DFT results

With r2SCAN+rVV10, we obtain for C9H12BNO4 (space group P21) a m_e* along b of 2.4 m₀, an electron effective mass m_e* at 11° from a of 5.1 m₀ and an effective electron mass at 11° to the ab-plane normal of 17 m₀.